Simulation summary

Calculations on In2RuMoSe6 [P-1] (no spin) with r2SCAN+rVV10 yield a density of 6.13 g/cc, a cohesive energy (E<sub>coh</sub>) of 4.00 eV per atom and an electronic DOS g(E<sub>F</sub>) of 0.068 per eV per atom.
With r²SCAN, we obtain for Hf2VN4 [Pnma] a density of 10.57 g/cc, an energy relative to the most stable decomposition products of 113 meV/atom, a cohesive energy (E<sub>coh</sub>) of 6.74 eV per atom and an electronic DOS g(E<sub>F</sub>) of 0.18 per eV per atom.
With r²SCAN, we obtain for GaTa<sub>3</sub>N<sub>6</sub> [R-3] a density of 10.25 g/cc and a cohesive energy (E<sub>coh</sub>) of 6.57 eV per atom.
When Fe2O3 (hexagonal, R-3c) is measured, the density is 5.25 g/cm³ (298 K). Calculations on Fe<sub>2</sub>O<sub>3</sub> [C2/m] with r2SCAN+U+rVV10 yield a density of 5.02 g/cc and an energy relative to the most stable decomposition products of 173 meV/atom.
With r2SCAN+rVV10, we obtain for BiAl2O5 [Pnma] (no spin) a density of 6.68 g/cc and a cohesive energy (E<sub>coh</sub>) of 5.53 eV per atom.
Calculations on TiMo<sub>3</sub>Sn<sub>2</sub> [P4<sub>2</sub>/mmc] with r²SCAN yield a density of 9.19 g/cc, an energy relative to the most stable decomposition products of 186 meV/atom, a cohesive energy (E<sub>coh</sub>) of 4.62 eV per atom and an electronic DOS g(E<sub>F</sub>) of 0.56 per eV per atom.
With r2SCAN+rVV10, we obtain for BaCaCl4F16 [I-4] a density of 3.35 g/cc and a cohesive energy (E<sub>coh</sub>) of 2.77 eV per atom.
In experiments on PtO2 (P-3m1), the density is 10.2 g/cm³. Calculations on α-PtO2 [P-3m1] with r2SCAN+rVV10 yield a density of 11.10 g/cc and a cohesive energy (E<sub>coh</sub>) of 4.54 eV per atom.
Calculations on RbFeMoO<sub>5</sub> [P2<sub>1</sub>] with r²SCAN yield a density of 3.35 g/cc, an energy relative to the most stable decomposition products of 59 meV/atom and a cohesive energy (E<sub>coh</sub>) of 5.17 eV per atom.
Calculations on Cs<sub>2</sub>BaU<sub>2</sub>O<sub>7</sub> [I4/mmm] with r2SCAN+U yield a density of 7.13 g/cc and an energy relative to the most stable decomposition products of -77 meV/atom.
Calculations on CuBi [P3] with DFT-LDA yield a density of 10.23 g/cc, an energy relative to the most stable decomposition products of 100 meV/atom and an electronic DOS g(E<sub>F</sub>) of 0.39 per eV per atom.
Calculations on Ti<sub>3</sub>MnFe<sub>4</sub>Co<sub>4</sub>AlSi<sub>3</sub> [Fm-3m] with r²SCAN yield a density of 6.98 g/cc, an energy relative to the most stable decomposition products of 52 meV/atom, a cohesive energy (E<sub>coh</sub>) of 5.01 eV per atom and an electronic DOS g(E<sub>F</sub>) of 0.14 per eV per atom.